First-principles data

crystal & space group & case & functional & plasma energy of the free electrons [eV] \\
\hline
Ta2BS2 & P-3m1, No. 164 & wavelength: 633, thickness: 10 & r²SCAN, from the optical spectrum & 4.13 \\
Cu5Li12Cl9 & Amm2, No. 38 & wavelength: 729, thickness: 10 & r²SCAN, from the optical spectrum & 2.57 \\
TlPd & Pm-3m, No. 221 & - & r²SCAN, from the optical spectrum & 6.99 \\
SnPd2Mg & I4/mmm, No. 139 & - & r²SCAN, from the optical spectrum & 6.69 \\
Pb3PtPd2Lu3 & P-62m, No. 189 & - & r²SCAN, from the optical spectrum & 3.25 \\
Cd2PdSr & Cmcm, No. 63 & wavelength: 532, thickness: 10 & PBEsol, from the optical spectrum & 4.61 \\
Heusler Cu2HfAl & Fm-3m & - & r²SCAN, from the optical spectrum & 5.82 \\
BiSnTe & P4/nmm & - & r²SCAN+rVV10, from the optical spectrum & 6.40 \\